DFT results

compound  case  theory  remark  minority-spin CBM minus majority-spin CBM [eV]
Si3Ge (P-4m2) doped with manganese to 7.5×10²⁰ cm⁻³ (6.25% of the germanium sites)  neutral dopants arranged periodically in an ordered alloy, fixed undoped r2SCAN cell, without spin-orbit interaction  HSE06 on r²SCAN geometries  not checked against measurements; unreliable, as the coarse k-mesh may polarize the carriers falsely; its carriers are neither clearly free nor bound  -0.105